Ti₂VPtC (P4/mmm) / r²SCAN / G-modulus 109 GPa / E-modulus 276 GPa / lateral contraction ratio ν 0.27 / mass per unit volume 8.63 g/cc / B 203 GPa / universal elastic anisotropy index 0.50
K₂UBr₆ (P3̄1m) / r²SCAN+rVV10 / normalized first moment of the occupied Br 4p projected density of states about the VBM -2.46 eV
Hf₆NiAs₂ (P6̄2m) / r²SCAN / elastic constant C11 254 GPa / elastic constant C12 93.5 GPa / elastic constant C13 97.1 GPa / elastic constant C33 223 GPa / elastic constant C44 103 GPa
Sr3Pd2P3 (Cmcm) / r²SCAN / B_0 68 GPa
MnRuPt₆ (C2/m) / r²SCAN / maximum sphere-projected spin moment 4.02 Bohr magnetons
Hf₃Cu (P4/mmm) / r²SCAN / σ_abs/V for a small spherical nanoparticle in water at λ = 400–700 nm 17 μm²/μm³ / σ_abs/V for a small spherical nanoparticle in water at λ = 700–1350 nm 4.4 μm²/μm³
Mg2Ag3Ge (P63/mmc) / r²SCAN / Ag 4d projected DOS at the Fermi level (states/eV per Ag atom) 0.042 / Ge 4s projected DOS at the Fermi level (states/eV per Ge atom) 0.027 / Ge 4p projected DOS at the Fermi level (states/eV per Ge atom) 0.48
KGd(CO₃)₂ (C2/c) / r²SCAN / B/G 2.27 / longitudinal sound velocity v_L 4.78 km/s / transverse speed of sound 2.52 km/s / average sound velocity 2.82 km/s / θ_D 354 K / minimum lattice contribution to the thermal conductivity 0.97 W/m·K
Hf₂NbSn (P4/mmm) / r²SCAN / Nb quadrupolar coupling magnitude 38.1 MHz / highest nuclear quadrupole resonance frequency of niobium 6.35 MHz / Sn-site V_zz 0.14 ×10²¹ V/m² / EFG asymmetry parameter η at the Sn site 0.00
SrCaPd2P2 (P-3m1) / r²SCAN / B_0 84 GPa
LaErS₃ (P2₁/m) / r²SCAN (remark: 4f levels left out) / E above hull 0.0 meV/atom / mass per unit volume 5.68 g/cc
Cu₃POSe₃ (Cm) / r²SCAN / elastic constant C11 74.1 GPa / elastic constant C12 31.8 GPa / elastic constant C13 35.9 GPa / elastic constant C22 118 GPa / elastic constant C23 44.7 GPa / elastic constant C33 74.0 GPa
Zr₂Fe₃Ga₄ (Fmmm) / r²SCAN / Zr-site V_zz -2.24 ×10²¹ V/m² / EFG asymmetry parameter η at the Zr site 0.02 / Zr quadrupolar coupling magnitude 9.51 MHz / highest nuclear quadrupole resonance frequency of zirconium 2.85 MHz / Ga-site V_zz -6.99 ×10²¹ V/m² / EFG asymmetry parameter η at the Ga site 0.63
Ca₉In₄ (I4/m) / r²SCAN / worst-axis resistivity scaling figure of merit ρ_0 × λ 45.0 ×10⁻¹⁶ Ω m² / current spin polarization 9 %
LiCaNpO₅ (C2/c) / r²SCAN / energy separation to the next conduction band 0.00 eV / hole mass 2.5 mₑ / valence-band density-of-states effective mass 2.6 mₑ / valence-band effective DOS at 300 K 1e+20 cm⁻³ / VB1–VB2 splitting 0.20 eV
Ba₂Ca₁₂Ga₇ (P6̄) / r²SCAN / nearest-neighbour Ca–Ga distance 3.07 Å / nearest-neighbour Ba–Ga distance 3.84 Å
Rb3TlNp2S6 (C2/m) / r²SCAN+rVV10 / heat of formation -1.57 eV per atom
CaMg₂SnCl₈ (P2/m), Mössbauer signal from 119Sn nuclei / r²SCAN+rVV10 / δ(Sn) relative to CaSnO₃ or SnO₂ 4.43 mm/s / Sn quadrupole splitting -0.13 mm/s / Sn-site V_zz 1.54 ×10²¹ V/m² / EFG asymmetry parameter η at the Sn site 0.15
C₁₆H₉NO₆ (Pc) / r²SCAN+rVV10 / heat of formation -0.23 eV per atom
YCo4B (P6/mmm) / r²SCAN / worst-axis resistivity scaling figure of merit ρ_0 × λ 17.3 ×10⁻¹⁶ Ω m² / current spin polarization 44 %
Cu₃(P₂O₇)₂ (P2₁/c) / r²SCAN / calculated band gap of the insulating spin channel 0.97 eV
Han blue (BaCuSi₄O₁₀) / r²SCAN / Cu magnetic moment 0.71 Bohr magnetons
AlC3NS2Cl5 (P-1) / r²SCAN+rVV10 / Al-site V_zz 0.83 ×10²¹ V/m² / EFG asymmetry parameter η at the Al site 0.49 / Al quadrupolar coupling magnitude 2.93 MHz / highest nuclear quadrupole resonance frequency of aluminum 0.843 MHz / N-site V_zz -8.65 ×10²¹ V/m² / EFG asymmetry parameter η at the N site 0.05
LiMnVO₄ (Cmcm) / r²SCAN+U / Li-site V_zz -0.171 ×10²¹ V/m² / EFG asymmetry parameter η at the Li site 0.05 / Li quadrupolar coupling magnitude 0.166 MHz / highest nuclear quadrupole resonance frequency of lithium 0.083 MHz / Mn-site V_zz -1.75 ×10²¹ V/m² / EFG asymmetry parameter η at the Mn site 0.39